First-principles data

DFT (PBEsol) predicts that the Ti-Pd-Pt compound Ti10PdPt (space group C2/m, No. 12) (remark: doubtful: the cell and its end members may not have kept one structure) has an energy relative to the composition-weighted average of Ti5Pd and Ti5Pt in their Cmmm forms of -2.105 meV/atom.